DFT results

[r²SCAN] CaAg5In (Pnma), (010) surface plane: work function = 3.81 eV
[r²SCAN] Zr3As (P42/n), (101) surface: work function = 3.54 eV
[r²SCAN] Zr5Sb3S (P63/mcm), (10-12) surface plane: work function = 3.56 eV
[r²SCAN] BaFe2Al9 (P6/mmm), (20-21) surface plane: work function = 3.97 eV
[r²SCAN] Tb2Ir2Ga (C2/c), (101) surface: work function = 3.62 eV
[r²SCAN] AuBe5-type ZrNi5 (F-43m), (100) surface plane: work function = 4.70 eV
[r²SCAN] Lu2CoAl3 (P63/mmc), (11-22) surface plane: work function = 3.81 eV
[r²SCAN] MnP-type palladium monogermanide, (101) surface plane: work function = 4.83 eV
[r²SCAN] Ta3Sb (Pm-3n), (221) surface plane: work function = 3.88 eV
[PBEsol] Ba2AlGe2 (C2/m), (001) surface plane: work function = 1.82 eV
[r²SCAN] Heusler LiAg2Sn, (110) surface plane: work function = 4.18 eV
[r2SCAN+U] BaMn2Fe4O11 (P63/mmc), (0001) surface plane: work function = 4.90 eV